{"formula": "breaking of the Si–O bond by aqueous HF plus H₃O⁺ in a Si(OSiH₃)₂(NH₂)-OSiH₃ cluster representing silicon oxynitride", "case": "microsolvated by 3 additional H2O, c(preassociated etchant) = 1 mol/L, associative path", "xc": "PBE0-D3(BJ)/SMD//B3LYP-D4", "remark": "this method missed its lab check; the change with temperature is unreliable; probably overstates the barrier, as another protonated group would leave first", "log10 of the reaction rate per bond in 1/s from the Eyring equation at 80 °C with the preassociated etchant complex at 1 M": 6.5}
{"formula": "amorphous SiO₂ with 1.4 free OH groups per square nanometre", "case": "ligand transfer O* + CCl4 → O-CCl3* + Cl*, which hands Cl to a top Si atom (originally bonded to 4 O), 1.45 nm^2 surface supercell", "xc": "r2SCAN+rVV10", "remark": "one patch of a glass that a learned potential made; the site is in a strained three-membered ring; the surface is metastable, as it has a lower form", "ZPE correction to E_ads before reaction [eV]": 0.02, "ΔZPE of reaction (separated reactants → product) [eV]": 0.06}
{"formula": "Si-decorated Σ3(111)/[1-10] coherent twin GB in fcc-Rh", "case": "substitutional (Rh replaced), solute loading 5.33 atoms per nm²", "xc": "r²SCAN", "shortest silicon-rhodium distance [Å]": 2.62, "net atomic charge of the Si solute from Bader analysis [e]": 0.65, "extra boundary-normal displacement of the grains compared with the clean boundary (positive = expansion) [Å]": -0.08}
{"formula": "amorphous-phase Ga₂O₃", "case": "Ga atom (bonded to 4 O at 1.83 to 1.85 Å), sample 4, generated by quenching, no defect introduced", "xc": "r²SCAN", "remark": "such values missed their lab check; a learned potential made the glass", "⁷¹Ga quadrupolar coupling constant C_Q [MHz]": 8.7, "quadrupolar asymmetry parameter η_Q": 0.89}
{"formula": "titanium silicide TiSi₂", "sg": "Fddd, no. 70", "case": "unsupported (111) film with a thickness of 0.87 nm, made, a < b < c, 14 atomic layers thick, both surfaces Si-terminated, cut 0.28 Å above the next Si plane, T = 300 K, transport along [1-10]", "xc": "PBEsol on rescaled r2SCAN geometries", "remark": "not checked against measurements; partly reconstructed from the ideal cut", "width-normalized ballistic conductance [G₀/nm]": 5.21, "ballistic conductance per unit cross-sectional area [×10¹⁵ S/m²]": 0.467, "ballistic conductance per area normalized to the bulk value": 0.749, "conductivity ratio σ/σ_bulk assuming equal, constant relaxation times": 0.394}
{"formula": "polar o-phase (Pca21) HfO₂ (001) film with 6 layers of metal ions and vacuum on both sides", "case": "polar axis [001], 2 × (O → NH) per side per 26 Å², surfaces named by the polarization before relaxation", "xc": "r2SCAN+rVV10", "remark": "not checked against measurements", "ΔE_bulk of the parent phase relative to the m-phase (P21/c) [meV per cation]": 44.8}
{"formula": "non-crystalline In–Ga–Zn oxide with [In]:[Ga]:[Zn] = 5:1:3", "case": "Zn atom (with a share of the trapped electrons; neighbours O at 2.00, 2.05 and 2.46 Å; nearest metal Zn at 2.51 Å; 1.84 Å from the defect) at an O vacancy (charge 0; the missing O was bonded to 2 In and 2 Zn; nearest metals Zn at 1.7 Å, Zn at 1.8 Å, In at 2.4 Å, In at 2.7 Å and Zn at 2.7 Å)", "xc": "r2SCAN ΔSCF", "remark": "not checked against measurements; a learned potential made the glass", "XPS chemical shift ΔE_b of the Zn 2p level relative to its mean in the defect-free film [eV]": 0.22}
{"formula": "dissociation of adsorbed SiI₃CH₂CHCH₂ into adsorbed CH₂CHCH₂ and SiI₃ on the Si-terminated CoSi₂(111) surface", "xc": "harmonic transition-state theory on r2SCAN+rVV10//rev-vdW-DF2", "remark": "the same calculation in rev-vdW-DF2 missed its lab check on barriers", "log10 of the rate constant of the forward reaction in s⁻¹ at 200 °C": -1.7, "log10 of the rate constant of the forward reaction in s⁻¹ at 300 °C": 1.0, "log10 of the rate constant of the forward reaction in s⁻¹ at 400 °C": 3.0, "lg(k_rev/s⁻¹) at 300 °C, site-normalised, unit coverages": -8.8, "log10 of the probability of reaction per surface impingement from the gas at 300 °C": -8.3}
{"formula": "bond scission in CHNH* to give CH* and NH* on the N-terminated ε-TaN(10-11) slab", "xc": "RPBE//rev-vdW-DF2", "remark": "not checked against measurements", "energy change of the surface reaction, each species adsorbed on its own [eV]": -0.94}
{"formula": "hafnium nitride HfN", "sg": "Fm-3m, no. 225", "case": "Mo_{Hf}", "xc": "RPBE on r2SCAN geometries", "remark": "not checked against measurements", "E_sol(Mo), μ_Mo = E_bulk(Mo), μ_Hf = E_bulk(Hf) [eV]": 2.61}
{"formula": "Mo5/Ti(0001)", "case": "most stable isomer lying flat on the surface", "xc": "PBEsol", "remark": "the program warned about an electronic state; the slab's magnetism may be an artefact", "minimum intra-cluster Mo-Mo bond length [Å]": 2.42, "minimum distance to surface Ti atoms [Å]": 2.31, "net spin magnetisation of the cluster by Hirshfeld partitioning [Bohr magnetons]": 0.0, "adhesion energy of the cluster to the support, without cluster relaxation energy (positive = attractive) [eV]": 18.56}
{"formula": "the aqueous cleavage of the Si-Ge bond of SiH2(GeH3)-GeH3 (a cluster model of SiGe) by HF2⁻ with NH4⁺", "case": "3 further explicit waters, etchant at 1 mol/L, its parts already together, associative path", "xc": "PBE0-D3(BJ)/SMD//B3LYP-D4", "remark": "this method missed its lab check; no saddle was found, so a constrained structure stands in for it", "ΔG(TS3) vs. separated reactants (Si–F formation, H transfer, 25 °C) [kJ/mol]": 94.0}
{"formula": "free pair of neutral fluorine and magnesium atoms", "case": "most stable electronic state found within the spin-unrestricted approach", "xc": "scalar-relativistic Hartree-Fock", "remark": "unlike r2SCAN's", "net number of unpaired electrons at 0.45 Å": 3, "net number of unpaired electrons at 0.5 Å": 3}
{"formula": "protonolysis channel of the gas-phase MoCl₅ + (CH₃)₂NNH₂ reaction leading to Mo(CH₃N(CH₃)NH)Cl₄ + HCl", "xc": "ωB97M-V//ωB97X-D3(BJ)", "ratio of the Eckart tunneling-corrected to the uncorrected rate constant for the highest TS at 100 °C": 1, "ratio of the Eckart tunneling-corrected to the uncorrected rate constant for the highest TS at 200 °C": 1, "ratio of the Eckart tunneling-corrected to the uncorrected rate constant for the highest TS at 300 °C": 1, "ratio of the Eckart tunneling-corrected to the uncorrected rate constant for the highest TS at 400 °C": 1}
{"formula": "loss of one F atom from adsorbed AlFI₂ to the surface, forming AlI₂* and F*, on Al-terminated Al₃Ta(110)", "xc": "rev-vdW-DF2", "remark": "this method missed its lab check", "forward barrier E_a,fwd, referenced to the adsorbed reactant [eV]": 0.66, "apparent activation energy relative to the gas-phase reactant [eV]": -1.99}
{"formula": "free pair of neutral sodium and tellurium atoms", "case": "most stable electronic state found", "xc": "scalar-relativistic r2SCAN", "highest occupied orbital eigenvalue ε_H at 0.7 Å [eV]": -4.40, "highest occupied orbital eigenvalue ε_H at 0.8 Å [eV]": -5.17, "highest occupied orbital eigenvalue ε_H at 0.9 Å [eV]": -5.06, "highest occupied orbital eigenvalue ε_H at 1 Å [eV]": -5.05, "highest occupied orbital eigenvalue ε_H at 1.1 Å [eV]": -5.02, "highest occupied orbital eigenvalue ε_H at 1.2 Å [eV]": -4.96}
{"formula": "interstitial H atom near the interface of a SiO₂ layer on Si(110)", "case": "0.0 Å on the Si side of interface 2, coordinated by 1 O at charge +1 and by 1 Si at charge -1", "xc": "r²SCAN", "remark": "one site in one model; a metastable level in HSE06; its depth differs with its charge; the same calculation in HSE06 missed its lab check", "E(+1/0) − E_V, with E_V of Si [eV]": 0.69}
{"formula": "adjacent S vacancies in the same plane of free-standing monolayer 1T-ZrS₂", "xc": "HSE06", "remark": "the spin is unsure; a carrier spreads over the cell; such sites, shapes and spins missed their lab check", "total magnetic moment (spin only) in charge state +2 [Bohr magnetons]": 2, "total magnetic moment (spin only) in charge state +1 [Bohr magnetons]": 3, "total magnetic moment (spin only) in charge state 0 [Bohr magnetons]": 2}
{"formula": "gaseous CF3NF2⁺", "case": "doublet, cation of: pentafluoromethylamine", "xc": "ωB97X-D3(BJ)", "r_min(C–F bond) [Å]": 1.276, "longest C–F bond distance [Å]": 1.282, "C–N distance [Å]": 1.737, "bond length between N and F [Å]": 1.288}
{"formula": "adsorbed CH₃CHNCH₃ on Al/Rh-terminated RhAl(110)", "xc": "optB88-vdW//rev-vdW-DF2", "remark": "the same calculation in rev-vdW-DF2 missed its lab check", "chemisorption or physisorption energy (negative if bound) [eV]": -1.16, "energy of formation from CH₄(g), NH₃(g) and H₂(g) [eV]": 2.25}
{"formula": "otherwise H-passivated Ge(001)-2×1 surface", "case": "reaction Cl* + H* → HCl(g) (recombinative desorption) with one atom from each of two neighbouring top atoms that aren't dimerised (GeH-Cl and GeH-H), periodic surface cell, 2.56 nm²", "xc": "RPBE//r2SCAN+rVV10", "remark": "r2SCAN+rVV10 missed its lab check on barriers; a lower path may exist", "barrier height [eV]": 1.68, "barrier for the back reaction of the adsorbed products [eV]": 1.49}
{"formula": "gas-phase reaction BMe2(NHMe) → BHMe2 + HN=CH2", "xc": "r2SCAN-D4//PBE0-D3(BJ)", "remark": "not checked against measurements", "reaction enthalpy change, ΔH_rxn (298 K) [kJ/mol]": 251.0}
{"formula": "the product complex of the gas-phase protolysis MoF6 + (CH3)2NNH2 → Mo(CH3N(CH3)NH)F5 + HF", "case": "singlet", "xc": "ωB97X-D3(BJ)", "d(Mo–F) for the bond broken by the reaction [Å]": 3.67, "Mo–F Mayer BO (bond cleaved in the reaction)": 0.00, "d(H–N) for the bond broken by the reaction [Å]": 2.63, "H–N Mayer BO (bond cleaved in the reaction)": 0.00, "r(Mo–N) for the bond made in the reaction [Å]": 1.98, "Mayer bond order of the Mo–N bond formed in the reaction": 1.64}
{"formula": "SiH₂F₂ on Si-terminated tetragonal MoSi₂(112)", "xc": "rev-vdW-DF2", "remark": "this method missed its lab check", "chemisorption or physisorption energy (negative if bound) [eV]": -0.25, "energy of formation from HF(g), SiH₄(g) and H₂(g) [eV]": -2.72}